Calculated properties

Calculations on the transition state of boron in-diffusion at the silicon-terminated NiSi$_2$(111) surface (B coverage 2.0 atoms/nm², between the most stable subsurface sites at depths of up to 2.58 Å and 2.58–5.16 Å) with rev-vdW-DF2 (remark: the saddle leads to a state with a displaced host atom) yield a B vibrational frequency (lower of two transverse modes, frozen lattice) of 445 cm^-1 and a frozen-host vibration frequency of the boron atom for the harder of its two modes transverse to the path of 686 cm^-1.